[DFT-PBEsol] half-Heusler hafnium nickel tin: Poisson's ratio (Voigt–Reuss–Hill average) = 0.248, v_L (polycrystal) = 4.840 km s⁻¹, transverse elastic wave velocity in the polycrystal = 2.801 km s⁻¹, Debye characteristic temperature from elastic data = 351.1 K [experiment: Poisson's ratio 0.223 (half-Heusler, polycrystal, hot-pressed)]
[DFT-PBEsol] Cu7Zn in Fm-3m: Poisson's ratio (Voigt–Reuss–Hill average) = 0.375, v_L (polycrystal) = 4.842 km s⁻¹, transverse elastic wave velocity in the polycrystal = 2.167 km s⁻¹, Debye characteristic temperature from elastic data = 321.7 K
[DFT-PBEsol] NbRu2Al in Fm-3m: Poisson's ratio (Voigt–Reuss–Hill average) = 0.284, v_L (polycrystal) = 6.686 km s⁻¹, transverse elastic wave velocity in the polycrystal = 3.670 km s⁻¹, Debye characteristic temperature from elastic data = 501.1 K
[SG4] ScB3N4 in P-43m: Poisson's ratio (Voigt–Reuss–Hill average) = 0.387, v_L (polycrystal) = 10.06 km s⁻¹, transverse elastic wave velocity in the polycrystal = 4.321 km s⁻¹, Debye characteristic temperature from elastic data = 736.5 K
[DFT-PBEsol] Pd12Re in Im-3: Poisson's ratio (Voigt–Reuss–Hill average) = 0.361, v_L (polycrystal) = 4.699 km s⁻¹, transverse elastic wave velocity in the polycrystal = 2.190 km s⁻¹, Debye characteristic temperature from elastic data = 297.2 K
[DFT-PBEsol] Ir2ZnGe in Fm-3m: Poisson's ratio (Voigt–Reuss–Hill average) = 0.407, v_L (polycrystal) = 4.427 km s⁻¹, transverse elastic wave velocity in the polycrystal = 1.750 km s⁻¹, Debye characteristic temperature from elastic data = 246.6 K
[DFT-PBEsol] ReRa2NaO6 in Fm-3m: Poisson's ratio (Voigt–Reuss–Hill average) = 0.270, v_L (polycrystal) = 4.247 km s⁻¹, transverse elastic wave velocity in the polycrystal = 2.385 km s⁻¹, Debye characteristic temperature from elastic data = 322.2 K
[DFT-PBEsol] KSbF6 in Fm-3m: Poisson's ratio (Voigt–Reuss–Hill average) = 0.346
[DFT-PBEsol] HfK2PoO6 in Fm-3m: Poisson's ratio (Voigt–Reuss–Hill average) = 0.223, v_L (polycrystal) = 6.420 km s⁻¹, transverse elastic wave velocity in the polycrystal = 3.832 km s⁻¹, Debye characteristic temperature from elastic data = 527.2 K
[DFT-PBEsol] SnPt4U in F-43m: Poisson's ratio (Voigt–Reuss–Hill average) = 0.341, v_L (polycrystal) = 4.109 km s⁻¹, transverse elastic wave velocity in the polycrystal = 2.018 km s⁻¹, Debye characteristic temperature from elastic data = 257.9 K
[DFT-r2SCAN] NbHf3CN3 in Amm2 (remark: doubtful: two programs disagree under PBEsol): Poisson's ratio (Voigt–Reuss–Hill average) = 0.238, v_L (polycrystal) = 6.464 km s⁻¹
[SG4] Ag7Cu in Fm-3m: Poisson's ratio (Voigt–Reuss–Hill average) = 0.342, v_L (polycrystal) = 4.098 km s⁻¹, transverse elastic wave velocity in the polycrystal = 2.009 km s⁻¹, Debye characteristic temperature from elastic data = 266.2 K
[DFT-r2SCAN] Zr6AuSn in Pm-3: Poisson's ratio (Voigt–Reuss–Hill average) = 0.263, v_L (polycrystal) = 4.910 km s⁻¹, transverse elastic wave velocity in the polycrystal = 2.785 km s⁻¹, Debye characteristic temperature from elastic data = 331.4 K
[SOGGA] Pb7SnTe8 in Fm-3m: Poisson's ratio (Voigt–Reuss–Hill average) = 0.248, v_L (polycrystal) = 3.206 km s⁻¹, transverse elastic wave velocity in the polycrystal = 1.857 km s⁻¹, Debye characteristic temperature from elastic data = 192.1 K
[rev-vdW-DF2] BiSc3N in Pm-3m: Poisson's ratio (Voigt–Reuss–Hill average) = 0.321, v_L (polycrystal) = 4.901 km s⁻¹, transverse elastic wave velocity in the polycrystal = 2.518 km s⁻¹, Debye characteristic temperature from elastic data = 319.5 K
[DFT-HSE06] AuPbAs in P213: Poisson's ratio (Voigt–Reuss–Hill average) = 0.410, v_L (polycrystal) = 2.801 km s⁻¹, transverse elastic wave velocity in the polycrystal = 1.093 km s⁻¹, Debye characteristic temperature from elastic data = 128.4 K
[DFT-r2SCAN] CaInF6 in Fm-3m: Poisson's ratio (Voigt–Reuss–Hill average) = 0.385
[DFT-PBEsol] ThCs2I6 in Fm-3m: Poisson's ratio (Voigt–Reuss–Hill average) = 0.287, v_L (polycrystal) = 1.843 km s⁻¹, transverse elastic wave velocity in the polycrystal = 1.007 km s⁻¹, Debye characteristic temperature from elastic data = 92.84 K
[DFT (LDA)] SnRhTiLi in F-43m: Poisson's ratio (Voigt–Reuss–Hill average) = 0.302, v_L (polycrystal) = 5.584 km s⁻¹, transverse elastic wave velocity in the polycrystal = 2.976 km s⁻¹, Debye characteristic temperature from elastic data = 404.3 K
[DFT-r2SCAN] IrNbBa2O6 in Fm-3m: Poisson's ratio (Voigt–Reuss–Hill average) = 0.289, v_L (polycrystal) = 6.163 km s⁻¹, transverse elastic wave velocity in the polycrystal = 3.357 km s⁻¹, Debye characteristic temperature from elastic data = 469.3 K
[DFT-r2SCAN] Ni2Mg in Fd-3m: Poisson's ratio (Voigt–Reuss–Hill average) = 0.281, v_L (polycrystal) = 6.173 km s⁻¹, transverse elastic wave velocity in the polycrystal = 3.408 km s⁻¹, Debye characteristic temperature from elastic data = 484.1 K
[DFT-HSE06] Cr7Ge in Pm-3: Poisson's ratio (Voigt–Reuss–Hill average) = 0.317, v_L (polycrystal) = 7.311 km s⁻¹, transverse elastic wave velocity in the polycrystal = 3.783 km s⁻¹, Debye characteristic temperature from elastic data = 559.8 K
[DFT-PBEsol] RhCoMo4 in F-43m, lattice parameters set to Cr4CoRh values: Poisson's ratio (Voigt–Reuss–Hill average) = 0.374, v_L (polycrystal) = 8.244 km s⁻¹, transverse elastic wave velocity in the polycrystal = 3.693 km s⁻¹, Debye characteristic temperature from elastic data = 549.0 K
[DFT-PBEsol] WTa6Si in Pm-3: Poisson's ratio (Voigt–Reuss–Hill average) = 0.320, v_L (polycrystal) = 4.597 km s⁻¹, transverse elastic wave velocity in the polycrystal = 2.365 km s⁻¹, Debye characteristic temperature from elastic data = 307.4 K
[DFT-PBEsol] Ge7C in P-43m: Poisson's ratio (Voigt–Reuss–Hill average) = 0.255, empirical Vickers hardness estimate = 7.372 GPa, v_L (polycrystal) = 5.220 km s⁻¹, transverse elastic wave velocity in the polycrystal = 2.995 km s⁻¹, Debye characteristic temperature from elastic data = 365.8 K
[DFT-PBEsol] Ir2Nb in Fd-3m: Poisson's ratio (Voigt–Reuss–Hill average) = 0.302, v_L (polycrystal) = 5.438 km s⁻¹, transverse elastic wave velocity in the polycrystal = 2.896 km s⁻¹, Debye characteristic temperature from elastic data = 384.6 K
[DFT-PBEsol] ReRbF6 in Fm-3m (remark: doubtful): Poisson's ratio (Voigt–Reuss–Hill average) = 0.364
[DFT-PBEsol] Ba2IrZnS6 in Fm-3m: Poisson's ratio (Voigt–Reuss–Hill average) = 0.419, v_L (polycrystal) = 4.061 km s⁻¹, transverse elastic wave velocity in the polycrystal = 1.519 km s⁻¹, Debye characteristic temperature from elastic data = 184.6 K
[AM05] NbRb2Cl6 in Fm-3m: Poisson's ratio (Voigt–Reuss–Hill average) = 0.271, v_L (polycrystal) = 2.498 km s⁻¹, transverse elastic wave velocity in the polycrystal = 1.400 km s⁻¹, Debye characteristic temperature from elastic data = 151.0 K
[DFT-PBEsol] RhRuTiB in F-43m: Poisson's ratio (Voigt–Reuss–Hill average) = 0.345, v_L (polycrystal) = 6.585 km s⁻¹, transverse elastic wave velocity in the polycrystal = 3.202 km s⁻¹, Debye characteristic temperature from elastic data = 469.3 K
[SG4] CdNiC6N6 in Fm-3m: Poisson's ratio (Voigt–Reuss–Hill average) = 0.393
[DFT-r2SCAN] HgKCl3 in Pm-3m: Poisson's ratio (Voigt–Reuss–Hill average) = 0.357, v_L (polycrystal) = 3.513 km s⁻¹, transverse elastic wave velocity in the polycrystal = 1.657 km s⁻¹, Debye characteristic temperature from elastic data = 180.2 K